Al–Sb bond cleavage in Al(OH)2(H2O)-SbH2 (a cluster model of AlSb) by HCl in aqueous solution, pathway with the new ligand coordinating to the metal first, 3 additional explicit waters, preformed etchant complex at 1 mol/L
functional: B3LYP-D4/C-PCM
remark: this method missed its lab check; the metal has fewer neighbors than in many solids, so may react far more easily than its film; the metal may hold too few waters; ωB97M-V's barriers on metals are below measured ones
Gibbs free energy increase at 25 °C between the two points that define the ωB97M-V barrier: 37.9 kJ/mol